Simulation summary

Task: estimate the LAK on r²SCAN geometries result for a Zn atom (bonded to 4 O; 3.15 Å from the defect) at an O vacancy (charge +2; the missing O was bonded to 2 In, 1 Ga and 1 Zn; nearest metals Ga at 2.1 Å, In at 2.4 Å, Zn at 2.6 Å, In at 2.8 Å and Zn at 3.2 Å) in InGaZnO₄ with an amorphous structure (remark: such values missed their lab check; a learned potential made the glass; includes a lasting rearrangement of the glass).
Answer: electric quadrupole interaction constant C_Q(⁶⁷Zn) 26.5 MHz

Q: What does BEEF-vdW on rev-vdW-DF2 geometries give for an ordered monolayer of the carboxylic acid C9H18O2 (R-COOH → RCOO* + ½ H2, R = octyl) on (111) face of bare silver (packing density 4.63 molecules/nm², 1 per supercell) (remark: not checked against measurements)?
A: The reaction energy per molecule relative to the uncoated surface and gas-phase molecules (negative = favorable) is -0.48 eV and the substrate workfunction (WF) before SAM deposition is 4.65 eV.

Task: estimate the r²SCAN+rVV10//rev-vdW-DF2 result for the reaction PF₃* → PF₂* + F* on Ru/Si-terminated CsCl-type RuSi(110) (remark: the same calculation in rev-vdW-DF2 missed its lab check).
Answer: activation barrier relative to the adsorbed reactant 1.37 eV and transition-state energy relative to the gas-phase reactant -0.52 eV

Task: estimate the binary-encounter-Bethe (BEB) theory on Hartree-Fock orbitals with an ωB97M-V threshold result for gaseous SeCl(NHMe) (name: chloro(methylamido)selenium) (remark: not checked against measurements).
Answer: Maxwellian electron-impact ionization rate coefficient at Te = 2 eV 4.2e-16 m³/s, Maxwellian electron-impact ionization rate coefficient at Te = 3 eV 3e-15 m³/s, Maxwellian electron-impact ionization rate coefficient at Te = 5 eV 1.8e-14 m³/s and Maxwellian electron-impact ionization rate coefficient at Te = 10 eV 8.8e-14 m³/s

Task: estimate the rev-vdW-DF2 result for a bilayer of α-In2Se3-type In2S3 (fourfold side up) on α-In2Se3-type In2S3 (fourfold side down) in AbBcA BaCcB stacking (sites lettered from the bottom, anions in capitals) (remark: not checked against measurements; a layer's own planes slip at some shifts, so it may keep its form only by symmetry).
Answer: valence band edge referenced to the upper vacuum level -5.638 eV and CBM vs. vacuum (top surface) -4.747 eV

Q: What does r²SCAN+rVV10 give for HfO₂:Ti (Pca2₁, Ti on 9.38% of cation sites) (stress-free, Hf₂₉Ti₃O₆₄ SQS supercell, one configuration)?
A: The mean Born charge of titanium is 5.23 e, the mean Born charge of hafnium is 5.24 e and the mean Born charge of oxygen is -2.62 e.

Task: estimate the rev-vdW-DF2 result for acac/Ru(0001) (1.02 nm² cell, acac: acetylacetonate) (remark: not checked against measurements; a forced packing, past saturation).
Answer: integral formation energy per adsorbate at 5.9 nm⁻² coverage, vs. CH₄(g), H₂O(g) and H₂(g) 5.41 eV

Task: estimate the r²SCAN ΔSCF on r²SCAN+rVV10 geometries result for an O atom (bonded to 2 H, and to Mo of the surface) of intact adsorbed H2O on clean (110) surface of molybdenum (coverage = 0.89/nm2) (remark: not checked against measurements; at best metastable, as a reacted form is lower).
Answer: EB(O 1s) + Φ(adsorbate-free surface) − EB(O 1s of O bonded to 2 H in gas-phase H₂O) -1.62 eV, initial-state contribution to ΔCEBE(O 1s) w.r.t. O bonded to 2 H in an isolated H₂O molecule, with the work function φ of the adsorbate-free slab added 2.49 eV and final-state (FS) term of the O 1s CLS (ref. O bound to 2 H in H₂O gas, adsorbate-free surface WF added) -4.11 eV

Q: What does HSE06 on r²SCAN geometries give for the recoil ejection of O from the surface of α-cristobalite SiO2(101) with 4.9 Si-CH3 per nm² (kick along the outward normal to the O atom, which has 2 O-Si bonds to the surface and lies 2.45 Å below the highest atom, 1.63 nm² cell at 0 K) (remark: not checked against measurements)?
A: The ΔE for removal of neutral O to infinity (all atoms frozen) is 9.29 eV.

Task: estimate the RPBE result for an O vacancy near the interface of amorphous SiO2 on β-Ga2O3(-201) (1.0 Å into the β-Ga2O3 from interface 1, total charge 0, reaction: the O vacancy + H2 → 2 H on its cations) (remark: one path at one site in one model; a lower spin state wasn't relaxed; not checked against measurements).
Answer: energy difference between final and initial states, E_f − Ei -2.88 eV

Task: estimate the LAK on r²SCAN geometries result for an O atom (bonded to 3 In; 2.94 Å from the defect) at interstitial H (charge -1; as H on metal; nearest metals In at 1.7 Å, In at 2.0 Å, In at 3.0 Å, In at 3.1 Å and In at 3.1 Å) in In₂O₃ with an amorphous structure (remark: such values missed their lab check; a learned potential made the glass; usually not the lowest form at this charge; includes a lasting rearrangement of the glass).
Answer: C_Q(¹⁷O) 5.21 MHz

Q: What does B2GP-PLYP-D3(BJ)//ωB97X-D3(BJ) give for the gas-phase dissociative ionization e⁻ + SnH3Ph → SnH3⁺ + Ph + 2 e⁻ (remark: not checked against measurements)?
A: The thermochemical threshold at 0 K is 10.95 eV.

Q: What does PBE0-D3(BJ) give for gaseous Li(tfac) (tfac: trifluoroacetylacetonato)?
A: The total dipole moment is 4.06 D, the HOMO level is -6.84 eV, the calculated HOMO–LUMO gap is 5.35 eV, the E_ZPVE is 239.2 kJ mol⁻¹, the standard molar entropy S°_m(298 K) is 420 J/(mol K) and the harmonic frequency of the mode with the highest IR intensity is 1688 cm⁻¹.

Task: estimate the optB88-vdW//rev-vdW-DF2 result for the reaction C2H2* → 2 CH* on Ir(111) precovered with 16.5 Si per nm² (1.03 nm² cell) (remark: not checked against measurements; the surface itself rearranges; the layer rearranges into a lower form than its reference; the layer has a lower arrangement that the search missed; the layer is metastable).
Answer: surface reaction energy ΔE, each adsorbate in its own cell -1.86 eV

Q: What does HSE06 give for Ti in an interstitial position in beta-Si₃N₄ (overall spin moment 1 μB when the defect charge is -1, 0 μB when it is -2) (remark: one charge is never the lowest (negative U); a lower electronic state was found; such energies were too low in their lab check)?
A: The vertical optical emission energy, conduction band to defect, charge -1 before capture is 0.05 eV, the vertical electron photoionization energy of the defect in charge state -2 is 2.28 eV, the Eem^vert (h⁺ capture, initial q = -2) is 3.49 eV and the optical ionization energy (vertical) for hole detrapping from charge -1 is 5.71 eV.

Q: What does r²SCAN give for a Zn atom (bonded to 4 O; 2.10 Å from the defect) at an O vacancy (charge +2; the missing O was bonded to 1 Ga and 2 Zn; nearest metals Zn at 1.9 Å, Zn at 2.1 Å, Ga at 2.6 Å, Ga at 3.1 Å and Zn at 3.2 Å) in a-InGaZnO (In:Ga:Zn = 1:1:2) (remark: such values missed their lab check; a learned potential made the glass)?
A: The electric quadrupole interaction constant C_Q(⁶⁷Zn) is -21.4 MHz and the quadrupolar asymmetry parameter ηQ is 0.42.

Task: estimate the ωB97M-V/SMD//B3LYP-D4 result for the aqueous cleavage of the Si-N bond of Si(OH)3-N(CH3)2 (a cluster model of SiCN) by H3PO4 (3 further explicit waters, etchant at 1 mol/L, associative path) (remark: this method missed its lab check; ωB97M-V's Si-N barriers are far below those from measured etch rates).
Answer: free energy of activation ΔG_act (25 °C, max. rise from reactants or any prior minimum) 29.5 kJ mol⁻¹ and log₁₀(k_TST/s⁻¹) per bond (25 °C, [etchant] = 1 M) 7.6

Task: estimate the r²SCAN+rVV10 result for a rearranged form of bare β-Ga2O3(010), after adsorbing 2.9 HF per nm² (1.37 nm² cell) (remark: a rebuilt layer, which a real surface needn't reach; from a provisional projection).
Answer: initial-state average ICOHP of the back bonds to O left unbroken, for surface Ga that gains 1 added F neighbours -5.10 eV and mean ICOHP per intact Ga–O back bond in the modified surface, surface Ga carrying 1 added F -4.80 eV

Q: What does LAK ΔSCF on r²SCAN geometries give for an O atom (neighbours Zn at 2.05 Å (which has 4 O), In at 2.14 Å (6 O), In at 2.15 Å (5 O), In at 2.18 Å (6 O)) in a-InGaZnO (In:Ga:Zn = 2:2:1) (melt-quench model no. 8, without defects) (remark: not checked against measurements; a learned potential made the glass)?
A: The O 1s XPS binding energy shift vs. the mean over O atoms in the defect-free film is -0.16 eV.

Task: estimate the harmonic transition-state theory on rev-vdW-DF2 result for the reaction Cu(hfac)(vtms)* → Cu(vtms)* + hfac* on Cu(111) (hfac: hexafluoroacetylacetonate, vtms: vinyltrimethylsilane, SiC5H12) (remark: this method missed its lab check on barriers; a lower minimum than the products' lies just after the saddle).
Answer: log10 of the site-normalized backward rate constant in s⁻¹ at unit coverages, 300 °C 13.1

Task: estimate the LAK on r²SCAN geometries result for an In atom (with a share of the trapped electrons; neighbours O at 2.11, 2.24, 2.27 and 2.31 Å; nearest metal In at 2.85 Å; 1.9 Å from the defect) at an O vacancy (charge 0; the missing O was bonded to 4 In; nearest metals In at 1.9 Å, In at 2.0 Å, In at 2.6 Å, In at 2.6 Å and In at 3.6 Å) in a-InGaZnO (In:Ga:Zn = 3:1:1) (remark: such values missed their lab check, which had only other elements; a learned potential made the glass).
Answer: ¹¹⁵In NMR quadrupolar coupling parameter C_Q 225 MHz and quadrupolar asymmetry parameter ηQ 0.74

Q: What does r²SCAN + Boltzmann transport with a constant relaxation time give for cubic Rh₂As (space group Fm-3m) (at the r2SCAN equilibrium geometry) (remark: this method missed its lab check on Hall coefficients for a constant mean free path)?
A: The ordinary Hall coefficient for ωcτ ≪ 1 at 295 K (RH < 0 for electrons) is 2.18 ×10⁻¹⁰ m³/C.

Task: estimate the ωB97M-V//ωB97X-D3(BJ) result for the gas-phase dissociation C2H3F → CHF=CH + H (parent molecule: fluoroethylene) (remark: not checked against measurements).
Answer: energy required to break the bond at T = 0 K 4.91 eV

Q: What does r²SCAN-D4//ωB97X-D3(BJ) give for gaseous Cp (name: cyclopentadienyl radical) (remark: not checked against measurements)?
A: The IP_vert is 8.32 eV, the VEA is 1.51 eV and the anion vertical detachment energy is 1.87 eV.